DFT results

Compound  Space group  Case  Functional  Remark  Surface formation energy [J/m^2]
(001) Au1 C1 Zr2 surface  Cmcm, No. 63  film thickness 4.7 Å  r2SCAN+SOC  doubtful: it includes the strain energy of another functional's geometry  1.62
(100) Ag1 Pd2 Sr2 surface  P4/mbm, No. 127  film thickness 18.5 Å  TM  doubtful: it includes the strain energy of another functional's geometry  0.93
(10-10) Cr1 Ir5 surface  P-62m, No. 189  film thickness 4.1 Å  PBEsol+SOC  -  3.44
(0001) Ag4 Al2 Mg1 surface  R-3m, No. 166  film thickness 6.9 Å  EAM (force field)  doubtful: this method may have relaxed the cell to another structure than the given one  1.13
(110) Al1 In2 P3 surface  Cmc2_1, No. 36  film thickness 11.9 Å  r2SCAN  -  0.70
(100) ordered Hg0.6Zn0.4Te surface  C2, No. 5  film thickness 10.0 Å  r2SCAN+D3(BJ)  -  0.55
(110) Cu1 Pt3 surface  P4/mmm, No. 123  film thickness 9.7 Å  r2SCAN+SOC  doubtful: it includes the strain energy of another functional's geometry  2.09
(100) Ba2 Hg1 Sb2 surface  Cmc2_1, No. 36  film thickness 7.3 Å  PET-OMat-S (machine-learned potential)  -  0.45
Sc5Sb4Se  Immm  (001) surface, 10.1 Å film  LDA  doubtful: it includes the strain energy of another functional's geometry  1.30
(110) ordered Hf0.2Zr0.8C surface  I4/mmm, No. 139  film thickness 4.7 Å  PBEsol  -  1.92
(100) Cs1 Li2 Sb1 surface  Pmmn, No. 59  film thickness 19.1 Å  PET-MAD-S 1.6 (machine-learned potential)  -  0.52
(11-20) Br6 Cd1 In1 Tl1 surface  P312, No. 149  film thickness 10.5 Å  LDA  doubtful: it includes the strain energy of another functional's geometry  0.24
Zr6Ga2Al  P-62m  (10-10) surface, 6.5 Å film  r2SCAN+SOC  doubtful: it includes the strain energy of another functional's geometry  1.96
(10-11) Ni3 Pd2 surface  R-3m, No. 166  film thickness 4.5 Å  vdW-DF2  doubtful: it includes the strain energy of another functional's geometry  1.23
(11-20) Pt1 Te1 Y2 surface  R-3m, No. 166  film thickness 6.1 Å  r2SCAN  -  1.00
LiZrRhPb  F-43m  (110) surface, 6.9 Å film  rMS-RPBEl  doubtful: it includes the strain energy of another functional's geometry  1.44
(100) Ga1 Ir1 Zr4 surface  I422, No. 97  film thickness 16.5 Å  PBEsol  -  2.10
(010) Ag1 Ba2 Sr1 surface  Pnma, No. 62  film thickness 11.1 Å  LDA  doubtful: it includes the strain energy of another functional's geometry  0.41
(11-20) As1 Se3 Ti3 surface  P6_3/m, No. 176  film thickness 9.8 Å  WC  doubtful: it includes the strain energy of another functional's geometry  1.05
(001) scheelite-type KTcO4 surface  -  film thickness 9.4 Å  SevenNet-l3i5 (machine-learned potential)  -  0.15
(001) Co5 Ni1 Pt6 surface  Immm, No. 71  film thickness 16.9 Å  MACE-MPA-0 (machine-learned potential)  -  2.14
(100) Co1 Ir2 Mn1 surface  I-4m2, No. 119  film thickness 5.5 Å  r2SCAN  doubtful: it includes the strain energy of another functional's geometry  2.46
PdAl3  Pnma  (100) surface, 6.7 Å film  PET-OMAD-S (machine-learned potential)  -  1.29
(010) Cd2 Mg1 S3 surface  Cmc2_1, No. 36  film thickness 3.5 Å  r2SCAN  -  0.40